First-principles data

compound; system; method; remark; mean ICOHP of the intact Ge–Ge back bonds before modification, for surface Ge bonded to 1 Cl of the added atoms [eV]; back-bond strength as mean ICOHP after modification, intact Ge–Ge bonds of surface Ge bonded to 1 added Cl [eV]
Cl-exchanged Ge(110):H (one H per top Ge atom) with 4.4 H per nm² converted to Cl; surface unit cell of 1.36 nm²; r²SCAN+rVV10; from a provisional projection; -5.32; -5.36